At the binary-encounter-Bethe (BEB) theory on Hartree-Fock orbitals with an ωB97M-V threshold level, gaseous GaF3(thf) (name: trifluoro(tetrahydrofuran)gallium) (remark: not checked against measurements) shows a total electron-impact ionization cross section at 100 eV of 15.2 Å², a total electron-impact ionization cross section at 200 eV of 13.4 Å², a total electron-impact ionization cross section at 500 eV of 8.63 Å² and a total electron-impact ionization cross section at 1000 eV of 5.48 Å².
At the LAK level, C14 Laves phase Pb2K (structure optimized with r2SCAN) shows a ballistic conductance per area (across the (0001) plane) of 0.303 ×10¹⁵ S/m², a ballistic conductance per area (across the (10-10) plane) of 0.322 ×10¹⁵ S/m², a ballistic conductance per area (across the (11-20) plane) of 0.342 ×10¹⁵ S/m² and a ballistic conductance per area (across the (10-11) plane) of 0.343 ×10¹⁵ S/m².
According to HSEsol, a nearest-neighbor V_Al–V_O pair in alpha-alumina (R-3c) (lowest-energy configuration for each charge state) (remark: the supercell may bias an open shell's anisotropy; not checked against measurements) has a lowest principal value of the elastic dipole (positive if it expands the crystal) (charge +1, Fermi level at the valence band top) of 1.3 eV, a middle principal value of the elastic dipole (positive if it expands the crystal) (charge +1, Fermi level at the valence band top) of 6.6 eV and a highest principal value of the elastic dipole (positive if it expands the crystal) (charge +1, Fermi level at the valence band top) of 13.5 eV.
At the transition-state theory on ωB97M-V//r2SCAN+rVV10 level, the reaction N-H* + HfCp(NMe2)3 → N-Hf(C5H5)(NMe2)2* + HNMe2 (HfCp(NMe2)3 = (cyclopentadienyl)tris(dimethylamido)hafnium) at a full inhibitor layer of benzotriazole (bound by benzotriazole + NH2* → C6H4N3* + NH3; 3.4 per nm²), less one molecule per cell, on a-Si3N4 surface bearing 4.3 NH2 groups and 4.3 NH groups per nm² (1.16 nm² supercell, gas pressure 10 Pa) (remark: not checked against measurements; its edge-sharing tetrahedra may be unusually reactive; one patch of a glass that a learned potential made; the slab has a lower form; with estimated vibrations) shows a log10 of the net rate per site in s⁻¹, ignoring competing reactions (150 °C) of -12.1, a log10 of the net rate per site in s⁻¹, ignoring competing reactions (250 °C) of -11.0 and a log10 of the net rate per site in s⁻¹, ignoring competing reactions (350 °C) of -10.2.
According to RPBE//rev-vdW-DF2, an adsorbed CO layer on Mo–N-terminated β-phase Mo2N(001) (cell cross-section 1.08 nm^2) (remark: not checked against measurements) has a mean adsorption energy per adsorbate (negative if bound) (0.9 per nm²) of -1.38 eV, a mean adsorption energy per adsorbate (negative if bound) (3.7 per nm²) of -1.19 eV, a mean adsorption energy per adsorbate (negative if bound) (5.6 per nm²) of -0.93 eV, a mean adsorption energy per adsorbate (negative if bound) (9.3 per nm²) of -1.09 eV, a mean adsorption energy per adsorbate (negative if bound) (11.1 per nm²) of -0.97 eV and a mean adsorption energy per adsorbate (negative if bound) (12.0 per nm²) of -0.79 eV.
At the r2SCAN ΔSCF on HSE06 geometries level, a C atom (bonded to 3 Si at 1.80 Å; 0.0 Å from the defect's centre; 0.8 Å into the 4H-SiC from the interface at the C face (000-1) of 4H-SiC) at a C dangling bond (backed by three Si) (charge -1; 0.8 Å into the 4H-SiC from the interface at the C face (000-1) of 4H-SiC) in a stack of model 4 of SiO2 on polar 4H-SiC surfaces (remark: atoms' shifts narrowly missed their lab check; one small model of the interface) shows a core-level C 1s binding-energy shift (relative to the same atom without the defect) of -2.39 eV.
According to DLPNO-CCSD(T)/CBS//B3LYP-D4 plus ωB97M-V/SMD solvation, the aqueous reaction HF + Ge(SiH3)3(SiH2OH) → SiH2F(OH) + GeH(SiH3)3 (undissociated molecules at 1 mol/L in pure water, no explicit solvent) (remark: checked against only a few measurements; the continuum hydrates HF too weakly) has a Gibbs energy of reaction at 25 °C of -119.4 kJ/mol.
At the CCSD(T)//ωB97X-D3(BJ) level, the gas-phase dissociative ionization e⁻ + nHexNH2 → CH3CH2CH2CH2CH2CHNH2⁺ + H + 2 e⁻ (parent molecule: hexylamine) shows a thermochemical threshold energy at 0 K of 9.39 eV.
At the rev-vdW-DF2 level, the reaction Ti(HN(CH3)2)(N(CH3)2)N* → Ti(N(CH3)2)N* + HN(CH3)2* on N/Ti-terminated TiN(100) (remark: this method puts whole depositions too far uphill) shows a reaction energy (each species adsorbed separately) of 0.55 eV.
According to r2SCAN+rVV10 + spin-orbit coupling, Re substituting for Hf in free-standing monolayer 1T-HfSe2 (remark: such values missed their lab check) has a transition level above valence band (0/-1) of 0.69 eV, a transition level below conduction band (0/-1) of 0.09 eV, a transition level relative to the vacuum level (0/-1) of -5.02 eV, a transition level above valence band (-1/-2) of 1.08 eV, a transition level below conduction band (-1/-2) of -0.29 eV and a transition level relative to the vacuum level (-1/-2) of -4.64 eV.
At the transition-state theory with Eckart tunneling on r2SCAN-D4//ωB97X-D3(BJ) level, the gas-phase reaction Ru(C2H5)Cp(CO) + SiH3OH → RuH(OSiH3)(C2H5)Cp(CO) (second reactant: a molecular model of a lone silanol, in its smallest model; surface modeled: silica) (remark: not checked against measurements) shows a log10 of the rate constant in cm³ molecule⁻¹ s⁻¹ (100 °C, high-pressure limit) of -23.2, a log10 of the rate constant in cm³ molecule⁻¹ s⁻¹ (200 °C, high-pressure limit) of -21.6, a log10 of the rate constant in cm³ molecule⁻¹ s⁻¹ (300 °C, high-pressure limit) of -20.4 and a log10 of the rate constant in cm³ molecule⁻¹ s⁻¹ (400 °C, high-pressure limit) of -19.6.
At the r²SCAN level, an In atom (neighbours O at 2.03, 2.10, 2.13, 2.24 and 2.25 Å; nearest metal Ga at 3.04 Å; 2.37 Å from the defect) at an O vacancy (charge +1; the missing O was bonded to 3 In and 1 Zn; nearest metals Zn at 1.8 Å, In at 2.2 Å, In at 2.4 Å, In at 2.5 Å and Zn at 3.0 Å) in non-crystalline InGaZnO4 (remark: a learned potential made the glass; this form is never the stable one in HSE06) shows a net s spin on the atom (in its PAW sphere) of 0.004 electrons, a net p spin on the atom (in its PAW sphere) of 0.003 electrons and a net d spin on the atom (in its PAW sphere) of 0.003 electrons.
At the a collision-limit estimate on ωB97M-V//PBE0-D3(BJ) level, the gas-phase reaction ReO3I → ReO3 + I (remark: not checked against measurements) shows a log10 of an upper bound on the high-pressure rate constant in s⁻¹ (200 °C) of -11.4, a log10 of an upper bound on the high-pressure rate constant in s⁻¹ (300 °C) of -6.5 and a log10 of an upper bound on the high-pressure rate constant in s⁻¹ (400 °C) of -3.1.
According to transition-state theory on optB88-vdW//r2SCAN+rVV10, ethanol adsorbed on pristine Mo(110) (1.12 nm² supercell, gas pressure 10 Pa) (remark: not checked against measurements) has a log10 of the equilibrium fractional coverage by the intact molecule, ignoring reactions (250 °C) of -3.8.
At the r2SCAN+rVV10 level, the reaction nPrCOOH → C4H7O2* + H* (by O-H scission, opening one of the surface's Si-O bonds; nPrCOOH = butanoic acid) on methylated amorphous SiO2 as a model for SiOCH, with 2.8 Si–CH3 nm⁻² and 1.4 OH nm⁻² (simulation cell cross-section 1.45 nm²) (remark: one patch of a glass that a learned potential made; the slab may have a lower form) shows a length of the new H-O bond in the product of 0.96 Å and a length of the new O-Si bond in the product of 1.64 Å.
At the r2SCAN+rVV10 level, polar orthorhombic ZrO2 (space group Pca2_1) with 6.25% of the cations replaced by Sc and 6.25% by Ta (σ = 0, Zr28Sc2Ta2O64 SQS (one configuration), homogeneous P reversal through P4_2/nmc) shows a mean travel of the anions relative to the cations of 0.573 Å and an effective charge of an anion over its travel of -1.97 e.